Simulation summary

HSE06 gives Cu2Al2S3Te (C2) a calculated VBM–CBM gap of 2.45 eV.

rVV10 gives a sheet of VSnPt2Se8 (C2/m) (1 layer) a calculated VBM–CBM gap of 0.00 eV.